Simulation summary

PBEsol on rescaled r2SCAN geometries gives F interstitial migration in CuAl2 (No. 140) (remark: not checked against measurements) an Em (3D diffusion, without ZPE) of 1.27 eV and an activation energy for three-dimensional migration including r2SCAN zero-point energy of 1.24 eV.
RPBE on rescaled r2SCAN geometries predicts that N interstitial migration in Cu (No. 225) (remark: the same calculation in r2SCAN missed its lab check on diffusivities) has an Em (3D diffusion, without ZPE) of 0.87 eV and an activation energy for three-dimensional migration including r2SCAN zero-point energy of 0.84 eV.